Simulation summary

| formula | system | functional | remark | result |
|---|---|---|---|---|
| Te in place of N at the interface of Al0.25Ga0.75N on GaN(0001) | 2.85×10¹⁴ per cm² | HSE | - | energy relative to the main interface site (in place of N, in the interior of GaN) 0.02 eV; energy relative to the main interface site (in place of N, in the fourth atomic layer of GaN) 0.00 eV; energy relative to the main interface site (in place of N, in the second atomic layer of GaN) 0.03 eV; energy relative to the main interface site (in place of N, in the interior of Al0.25Ga0.75N) 0.23 eV |
| Mo in place of Ti at the interface of C54-TiSi2(111) on Si(001) | 1.12×10¹⁴ per cm² | r²SCAN | an idealized interface; this method failed its lab check | energy relative to the main interface site (as an interstitial, in the interior of Si) 3.76 eV; energy relative to the main interface site (in place of Ti, in the third atomic layer of C54-TiSi2) 0.00 eV; energy relative to the main interface site (in place of Ti, in the interior of C54-TiSi2) 0.06 eV |
| interfacial In occupying the Ga site at the Au(001)/GaAs(001) contact | 1.56×10¹⁴ cm⁻² | r²SCAN | an idealized interface; this method failed its lab check on Si and Ge | energy relative to the main interface site (in place of Ga, in the interior of GaAs) 0.32 eV; energy relative to the main interface site (in place of Ga, in the seventh atomic layer of GaAs) 0.31 eV; energy relative to the main interface site (in place of Ga, in the third atomic layer of GaAs) 0.28 eV; energy relative to the main interface site (in place of Ga, in the first atomic layer of GaAs) 0.00 eV |
| NiSi(212)/Si(001) interface with interstitial H | 1.69×10¹⁴ cm⁻² | HSE | a nearly equal site gives another shift; the contact is strongly strained; an idealized interface; the same calculation in r2SCAN failed its lab check | energy relative to the main interface site (as an interstitial, in the interior of Si) 1.62 eV; energy relative to the main interface site (as an interstitial, in the interface) 0.00 eV; energy relative to the main interface site (as an interstitial, in the interior of NiSi) 0.78 eV |
| B in place of Ge or Si at the interface of Si0.5Ge0.5 on Ge(001) | 1.55×10¹⁴ per cm² | r²SCAN | the alloy is an ordered stand-in | energy relative to the main interface site (in place of Ge, in the interior of Si0.5Ge0.5) 0.14 eV; energy relative to the main interface site (in place of Si, in the interior of Si0.5Ge0.5) 0.12 eV |
| interstitial H at the Si/Si₀.₇₅Ge₀.₂₅(001) interface | 1.66×10¹⁴ cm⁻² | HSE | the alloy is an ordered stand-in | energy relative to the main interface site (as an interstitial, in the interior of Si0.75Ge0.25) 0.04 eV; energy relative to the main interface site (as an interstitial, in the interface) 0.00 eV; energy relative to the main interface site (as an interstitial, in the interior of Si) 0.00 eV |
| bismuth replacing silicon at the interface between NiSi(010) and Si(001) | 1.69×10¹⁴ cm⁻² | r²SCAN | an idealized interface; this method failed its lab check | energy relative to the main interface site (in place of Si, in the interior of Si) 0.88 eV; energy relative to the main interface site (in place of Si, in the seventh atomic layer of Si) 0.79 eV; energy relative to the main interface site (in place of Si, in the third atomic layer of Si) 0.38 eV; energy relative to the main interface site (in place of Si, in the second atomic layer of Si) 0.23 eV; energy relative to the main interface site (in place of Si, in the first atomic layer of Si) 0.00 eV; energy relative to the main interface site (in place of Si, in the interior of NiSi) 1.69 eV |
| Li (interstitial) at the boundary between the Si₀.₇₅Ge₀.₂₅ layer and the underlying Si(001) | 1.69×10¹⁴ cm⁻² | HSE | the alloy is an ordered stand-in | energy relative to the main interface site (as an interstitial, in the interior of Si) 0.07 eV; energy relative to the main interface site (as an interstitial, in the interface) 0.00 eV; energy relative to the main interface site (as an interstitial, in the interior of Si0.75Ge0.25) -0.01 eV |